First-principles data

| compound | symmetry | case | lab value | theory | WF [eV] |
|---|---|---|---|---|---|
| AlCoFe₂ (112) surface | Immm | - | - | r2SCAN | 4.7 |
| CrB-type TaB (041) surface | - | - | TaB (Cmcm): work function 2.89 eV | PBEsol | 4.7 |
| WTiN₂ (110) surface | P4/mmm | - | - | r2SCAN | 3.3 |
| Bi3Ru3O11 | Pn-3 | (111) surface | - | r2SCAN | 5.2 |
| ε-Ag3Sn | Pmmn | (021) surface | - | r2SCAN | 4.3 |
| Ta6AlSb | Pm-3 | (201) surface | - | PBEsol | 4.3 |
| ε1-Cu₃Ge (100) surface | - | - | Cu3Ge (Pmmn): work function 4.47 eV (epitaxial film on sapphire, average value, Kelvin probe force microscopy) | r2SCAN | 4.8 |
| Er₅Ge₃N (11-22) surface | P6₃/mcm | - | - | r2SCAN+rVV10 | 3.4 |
| Co₁₇Hf₂ (10-11) surface | R-3m | - | - | r2SCAN | 4.4 |
| Ir₄Fe₃ (112) surface | C2/m | - | - | r2SCAN | 5.1 |
| Ni₇Ge₄ (100) surface | Imm2 | spin-restricted | - | r2SCAN | 4.9 |
| CdCo₃N (110) surface | Pm-3m | - | - | r2SCAN | 4.5 |
| Pd₂ScSi₂ (116) surface | I4/mmm | - | - | r2SCAN | 4.3 |
| Co₅Ti₄Mg (10-14) surface | R-3m | - | - | PBEsol | 3.8 |
| NbTe₃ (010) surface | Cmcm | - | - | r2SCAN+rVV10 | 5.0 |
| HgSnBi2 | Pmmn | (010) surface | - | r2SCAN+rVV10 | 4.2 |